First-principles data

1. Tl4HgTe3 in Ibam: HSE06 computed least direct gap 0.66 eV